Calculated properties

| crystal | space group | case | functional | remark | net spin on all the Si atoms [electrons] | net spin on all the Te atoms [electrons] | net spin on all the Zn atoms [electrons] |
|---|---|---|---|---|---|---|---|
| diamond cubic Si | Fd-3m | Te on Si's site next to Zn on Si's site, charge +1, spin 1/2, about Cs symmetry | r2SCAN on HSE06 geometries | probably depends on the cell's size | 0.91 | 0.00 | 0.09 |